First-principles data

Compound	Space group	Theory	450 nm reflectance [%]	550 nm reflectance [%]	633 nm reflectance [%]	650 nm reflectance [%]
Tm3Ru	Pnma	DFT-r2SCAN	52	52	52	52
RuTiP	P6̄2m, no. 189	DFT-r2SCAN	52	54	54	54
BiCu₃	Pm3̄m, no. 221	DFT-r2SCAN	62	62	60	59
Ir₄NiTi₅	P4/mmm, no. 123	DFT-r2SCAN	53	52	51	50
Rh₂BaAsP	I4mm, no. 107	DFT-r2SCAN	36	37	37	39
Sc₄AsSe₄	I4/m, no. 87	DFT-r2SCAN	31	35	30	31
Pt₂NiCr	P4/mmm, no. 123	DFT-r2SCAN	64	60	54	54
La4Ge3	I-43d	DFT-r2SCAN	43	45	43	44